With r²SCAN-L, we obtain for a neutral Hf vacancy defect (site 2 of 4) in Hf₄TaNb₃N₈ [#6] (supercell size: 32 atoms) a density of electronic states g(E) within roughly 0.4 eV on either side of the Fermi level of 0.347 states/eV per atom.
With r2SCAN, we obtain for a (110)-oriented Nb₅W₃ surface [#123] (t_film = 6.8 Å) a specific surface energy of 2.75 J m-2.
Calculations on Sc₂SnN [#194] with r²SCAN+SOC yield a formation energy per atom of -1.43 eV/atom.
With r2SCAN, we obtain for ordered Ga₀.₄Al₀.₆Sb [#119] a volume per atom of 29.2 Å³/atom.
Calculations on a (001)-oriented TiAl₁₂ surface [#204] (t_film = 7.6 Å) with PET-OMat-S (machine-learned potential) yield a specific surface energy of 1.03 J m-2.
Calculations on Sr₂AgCuAs₂ [#187] with PBEsol+D3(BJ) yield a computed HOMO-LUMO gap of 0.000 eV.
With PBEsol, we obtain for a (001)-oriented NdCoGe₂ surface [#63] (t_film = 4.1 Å) a spin polarisation in the vicinity of the Fermi level of 57.10 % and a maximum spin magnetic moment on a single atom of 3.335 μB.
With PBEsol, we obtain for a substitutional Ag impurity at the Ru site in Ta₂RuSi₂ [#12] (substitution level 1/6) an energy of substitution of 2.95 eV.